| Crystal | Symmetry | Functional | Result |
|---|---|---|---|
| MoN2 (molybdenum dinitride) | P6422 | r2SCAN | volumetric mass density 3.344 g cm⁻³; ⟨dNN⟩ 1.836 Å; lattice constant a 5.788 Å; c 6.365 Å; average distance from Mo to its 4 nearest neighbors 1.836 Å |
| AlSn3C3N | Pm | r2SCAN | electron effective mass m* 0.16 m_e |